| Crystal | Space group | Case | Theory | Remark | Result |
|---|---|---|---|---|---|
| OsSe2 | Pnnm | H_i | a hydrogen-like model (on r2SCAN's band mass) | a hydrogen-like estimate | defect's donor level, below the conduction-band bottom 0.01 eV; defect's deepest level, from the nearer band edge 0.01 eV |
| YSc2N3 | P-3m1 | Cu_i | a hydrogen-like model (on r2SCAN's band mass) | a hydrogen-like estimate | defect's donor level, below the conduction-band bottom 0.00 eV; defect's deepest level, from the nearer band edge 0.00 eV |
| ordered MgTe0.5Se0.5 | R3m | P_i | r2SCAN+rVV10, against HSE06's band edges | - | defect's donor level, below the conduction-band bottom 1.77 eV; defect's acceptor level, above the valence-band top 1.37 eV; defect's deepest level, from the nearer band edge 1.26 eV |
| dehydroxylated pyrophyllite (Al2Si4O11) | - | Cl_i | r2SCAN+rVV10, against HSE06's band edges | - | defect's donor level, below the conduction-band bottom 5.31 eV; defect's acceptor level, above the valence-band top 1.69 eV; defect's deepest level, from the nearer band edge 1.69 eV |